First-principles data

* NaZn2GaO4 (I-42m), +2% biaxial strain in the (110) plane: r2SCAN ΔE vs. the undeformed cell 4.819 meV/atom, mean in-plane stress (negative in compression) 3.218 GPa
* GaAlP2 (P-4m2), +1% biaxial strain in the (001) plane: r2SCAN ΔE vs. the undeformed cell 1.776 meV/atom, mean in-plane stress (negative in compression) 1.445 GPa
* Si2GeSn (Fmm2), +0.5% uniaxial strain along [001]: HSE06 (remark: doubtful: the k-mesh, or the interpolation on it, may be too coarse) ΔE vs. the undeformed cell 0.197 meV/atom, uniaxial stress (+ tensile, − compressive) 0.540 GPa
* VAu4 (I4/mmm), +3% biaxial strain in the (001) plane, other dimensions held: MACE-MPA-0 (machine-learned potential) ΔE vs. the undeformed cell 22.38 meV/atom, mean in-plane stress (negative in compression) 6.261 GPa
* SrCaNI (P-3m1), -0.5% biaxial strain in the (0001) plane: r2SCAN ΔE vs. the undeformed cell 0.483 meV/atom, mean in-plane stress (negative in compression) -0.628 GPa
* MgHgSe2 (P-4m2), +1.2% biaxial strain in the (001) plane: PET-OMat-S (machine-learned potential) ΔE vs. the undeformed cell 1.025 meV/atom, mean in-plane stress (negative in compression) 0.473 GPa
* SnSi2 (I41/amd), +1.6% biaxial strain in the (110) plane, other dimensions held: PBEsol ΔE vs. the undeformed cell 5.734 meV/atom, mean in-plane stress (negative in compression) 2.422 GPa
* silicon carbide (Cmmm), +1.6% biaxial strain in the (001) plane, other dimensions held: PBEsol+D3(BJ) ΔE vs. the undeformed cell 6.596 meV/atom, mean in-plane stress (negative in compression) 4.547 GPa
* In2Al3N5 (R-3m), -1% uniaxial strain along [11-20]: PET-OMAD-S (machine-learned potential) ΔE vs. the undeformed cell 1.127 meV/atom, uniaxial stress (+ tensile, − compressive) -3.613 GPa
* La4SnGe3 (Cm), -3% biaxial strain in the (010) plane: PET-OMat-S (machine-learned potential) ΔE vs. the undeformed cell 17.86 meV/atom, mean in-plane stress (negative in compression) -3.289 GPa
* Al5P4Sb (I-4), -3% biaxial strain in the (001) plane: r2SCAN ΔE vs. the undeformed cell 16.82 meV/atom, mean in-plane stress (negative in compression) -4.212 GPa
* wurtzite zinc selenide (P63mc), +2% biaxial strain in the (11-20) plane, other dimensions held: PET-OMat-S (machine-learned potential) ΔE vs. the undeformed cell 7.438 meV/atom, mean in-plane stress (negative in compression) 2.431 GPa
* Co3NiSi8 (Pm-3m), +3% biaxial strain in the (110) plane: PET-OMAD-S (machine-learned potential) ΔE vs. the undeformed cell 20.00 meV/atom, mean in-plane stress (negative in compression) 7.625 GPa
* CdZnSeTe (P3m1), -4.5% biaxial strain in the (0001) plane: LDA ΔE vs. the undeformed cell 33.25 meV/atom, mean in-plane stress (negative in compression) -4.429 GPa
* Ge2Sn4Se5Te (P3m1), -1.5% biaxial strain in the (11-20) plane: optB88-vdW ΔE vs. the undeformed cell 3.136 meV/atom, mean in-plane stress (negative in compression) -1.211 GPa
* BaScGeF (P4/nmm), +1% biaxial strain in the (110) plane: BEEF-vdW ΔE vs. the undeformed cell 1.011 meV/atom, mean in-plane stress (negative in compression) 0.721 GPa
* Rb2PdOSe (Imm2), +3.6% shear strain between [010] and [001]: PET-OMat-S (machine-learned potential) ΔE vs. the undeformed cell 0.566 meV/atom, shear stress σs 0.206 GPa
* Cs2HgClBr3 (Immm), -1% biaxial strain in the (100) plane: r2SCAN+rVV10+SOC ΔE vs. the undeformed cell 0.935 meV/atom, mean in-plane stress (negative in compression) -0.409 GPa
* half-Heusler TaIrGe, +2% biaxial strain in the (110) plane, other dimensions held: rSCAN ΔE vs. the undeformed cell 20.32 meV/atom, mean in-plane stress (negative in compression) 8.953 GPa
* 1T-SnSe2 (P-3m1), -1.5% biaxial strain in the (0001) plane: rev-vdW-DF2 ΔE vs. the undeformed cell 4.177 meV/atom, mean in-plane stress (negative in compression) -1.723 GPa
* BaCaMo4O8 (Amm2), +3.6% uniaxial strain along [001]: PET-OMat-S (machine-learned potential) (remark: doubtful: it relaxed to a cell whose proportions differ from the given one's by over 8%) ΔE vs. the undeformed cell 7.946 meV/atom, uniaxial stress (+ tensile, − compressive) 5.293 GPa
* Mg2CdZnO4 (I-42m), +2.4% biaxial strain in the (001) plane: r2SCAN ΔE vs. the undeformed cell 3.369 meV/atom, mean in-plane stress (negative in compression) 1.671 GPa
* layered hexagonal MgMoN2, +3% biaxial strain in the (0001) plane, other dimensions held: r2SCAN ΔE vs. the undeformed cell 37.08 meV/atom, mean in-plane stress (negative in compression) 19.45 GPa
* Cd4HgS4Te (Imm2), -1% biaxial strain in the (001) plane: PBEsol ΔE vs. the undeformed cell 0.776 meV/atom, mean in-plane stress (negative in compression) -0.471 GPa
* HfZrTiS6 (Cm), -1.2% uniaxial strain along [010]: PET-OMAD-S+D3(BJ) (machine-learned potential) ΔE vs. the undeformed cell 1.127 meV/atom, uniaxial stress (+ tensile, − compressive) -1.576 GPa
* B2PAs (P-4m2), -3.6% uniaxial strain along [100]: GFN1-xTB (tight binding) ΔE vs. the undeformed cell 17.70 meV/atom, uniaxial stress (+ tensile, − compressive) -12.97 GPa
* chalcopyrite ZnSiSb2, +1% biaxial strain in the (100) plane, other dimensions held: SevenNet-0+D3(BJ) (machine-learned potential) ΔE vs. the undeformed cell 1.981 meV/atom, mean in-plane stress (negative in compression) 1.140 GPa
* MgTl2SiTe4 (I-42m), -3% uniaxial strain along [100]: PBEsol ΔE vs. the undeformed cell 2.508 meV/atom, uniaxial stress (+ tensile, − compressive) -0.904 GPa
* MgCd2S3 (I-4m2), +1.5% uniaxial strain along [001]: r2SCAN ΔE vs. the undeformed cell 0.434 meV/atom, uniaxial stress (+ tensile, − compressive) 0.427 GPa
* Mg2SSe (R-3m), -1% biaxial strain in the (0001) plane: BEEF-vdW ΔE vs. the undeformed cell 1.858 meV/atom, mean in-plane stress (negative in compression) -1.540 GPa
* Mg2Cd3S5 (R3m), -0.75% biaxial strain in the (0001) plane: PBEsol ΔE vs. the undeformed cell 0.846 meV/atom, mean in-plane stress (negative in compression) -0.761 GPa
* Mo4STe7 (P3m1), -3% uniaxial strain along [0001]: rVV10 ΔE vs. the undeformed cell 4.104 meV/atom, uniaxial stress (+ tensile, − compressive) -1.844 GPa